Computed values

Crystal & Space group & Case & Theory & Remark & Work function minus that of the bare surface [eV] \\
\hline
cubic nickel monoaluminide & Pm-3m & atomic O_ads on the (110) face, bulk-terminated (5 4 -1) vicinal surface with [1-11] steps and 10.5 Å wide terraces, O in a step site with 9.9 Å of step per O, coordinated to 1 Al of the step edge, 1 Al of the terrace and 1 Ni of the step edge & PBEsol & converged only to about 0.04 eV & 0.06 \\
Cu & Fm-3m & adsorbed atomic B on the (100) surface, unreconstructed, with the step along [011], on the vicinal (9 -1 1) surface with terraces 11.4 Å wide, one B per 7.6 Å of step, with B at the step, bonded to 2 Cu of the step's edge, 2 Cu of the terrace and 1 Cu beneath the surface & PBEsol & converged only to about 0.04 eV & 0.23 \\
RuAl & Pm-3m & adsorbed atomic C on the (110) surface, unreconstructed, with the step along [1-11], on the vicinal (5 4 -1) surface with terraces 10.9 Å wide, one C per 10.3 Å of step, with C in the terrace's middle, bonded to 2 Ru of the terrace & PBEsol & converged only to about 0.04 eV & 0.13 \\
cubic molybdenum & Im-3m & Pt solute atom at the (110) surface, Pt atom adsorbed at the step, Pt–Pt spacing 8.1 Å along it, steps running along [1-11] between 11.5 Å terraces on non-reconstructed vicinal (5 4 -1) & PBEsol & converged only to about 0.04 eV & 0.09 \\